Calculated properties

When a film with its surfaces parallel to the (100) planes of Ba2TiSe4 (about 7 Å thick (on the ordered crystal's own axes), with Te for the outermost Se) is calculated with PBEsol (remark: doubtful: the smearing may have much effect on the result), the net spin moment is 0.0 μB per atom.

When the (110) surface of Hf5Mn4Ga (P4/mmm) (4.5 Å film) is calculated with HSE06, the net spin moment is 1.0 μB per atom.

When TiIrCoSi (F-43m) is calculated with PBEsol (remark: not the ground state), the net spin moment is 0.5 μB per atom.

When the UBiTe (1 0 0) surface (P4/nmm) (10.9 Å film) is calculated with HSE06, the net spin moment is 0.9 μB per atom.

When Ni3Cu (R-3m) is calculated with PBEsol, the net spin moment is 0.4 μB per atom.

When Rb2LiDyBr6 (P4/mmm) is calculated with r2SCAN, the net spin moment is 0.5 μB per atom.

When the Cr2Rh3Pt4 (0 0 1) surface (C2/m) (15.3 Å film) is calculated with r2SCAN (remark: not the ground state; doubtful), the net spin moment is 0.3 μB per atom.

We ran r2SCAN on the (001) surface of Ti6MoCo5 (Immm) (6.3 Å film) (remark: doubtful) and found that its net spin moment is 0.1 μB per atom.

We ran r2SCAN on BaCaRuAlO6 (F-43m) (remark: not the ground state) and found that its net spin moment is 0.3 μB per atom.

We ran r2SCAN on a film with its surfaces parallel to the (110) planes of MnAu2Zn (about 9 Å thick) and found that its net spin moment is 1.1 μB per atom.

When a sheet of VTe5 (Cmcm) (2 layers) is calculated with PBEsol, the net spin moment is 0.2 μB per atom.

We ran r2SCAN on the CeOBiS2 (1 0 0) surface (P4/nmm) (8.1 Å film) and found that its net spin moment is 0.1 μB per atom.